[r²SCAN+rVV10] perovskite SrTiO3:Al,Ta (1 Al_Ti + 1 Ta_Ti per 8 f.u.), lowest arrangement found, stress-free, space group Pm, pseudocubic axes a ≤ b ≤ c (remark: this method missed its lab check; the cell is polar, so this may be a frozen ferroelectric's response; omits the quantum motion that keeps real SrTiO3 non-polar): soft phonon frequency for polarization along a = 104 cm^-1, soft-mode frequency ωs in the b direction = 103 cm^-1, soft-mode frequency along the c axis = 76 cm^-1, fraction of the a-axis ionic permittivity due to the soft mode = 0.15, soft-mode share of the b-axis lattice permittivity = 0.19, soft-mode fraction of the ionic dielectric constant along c = 0.93